Simulation summary

| formula | space group | system | method | remark | result | expt. |
|---|---|---|---|---|---|---|
| V3K2RbCl18 | Imm2, #44 | - | DFT (PBEsol) | doubtful | hole conductivity effective mass (directional harmonic mean) 1.571 m_0 | - |
| ZnBi2MnO6 | R3 | neutral Zn-on-Bi antisite (site 1 of 2), 30-atom cell, from the pure elements | r2SCAN meta-GGA | - | E_f 1.06 eV | - |
| Mo3S4 | R-3, #148 | indium at the molybdenum position, sublattice concentration 1/12 | HSE06 hybrid DFT | - | computed largest energy gap near the Fermi level 0.281 eV; computed HOMO-LUMO energy gap ΔEHL 0.000 eV | undoped Mo3S4 (Mo6PbS8 type, R-3): band gap = 0 eV (a metal, no gap) |
| Pt5Y2Si2 | P4/mmm, #123 | neutral vacant yttrium site (12-fold site), 36-site supercell, all Δμ = 0 relative to the elemental phases | HSE06 hybrid DFT | doubtful: it includes the strain energy of another functional's geometry | E_f 5.21 eV | - |
| In2Zr | - | (001)-oriented slab, roughly 14 angstroms thick | DFT (PBEsol) | - | length of lattice vector a 4.365 angstrom; lattice constant b 4.365 angstrom; average nearest-neighbour interatomic distance 3.012 angstrom; thickness between the outermost atoms 11.79 angstrom | - |
| Pt14RhW | P4/mmm, #123 | neutral vacant platinum site (site 2 of 5), 32-site supercell | r2SCAN meta-GGA | - | D(E) averaged from about 0.4 eV below to about 0.4 eV above EF 1.164 states/eV per atom | - |
| AgTiZr | - | (100)-oriented slab, ~9 Å thick, outermost Ag replaced by Cu | r2SCAN meta-GGA | - | net spin moment 0.26 Bohr magnetons per atom | - |
| rhombohedral AlBiO3 | R3c, #161 | platinum at the bismuth position, sublattice concentration 1/8 | r2SCAN meta-GGA | - | total magnetic moment per cell 1 μB; largest local spin magnetic moment μ_spin 0.491 μB | - |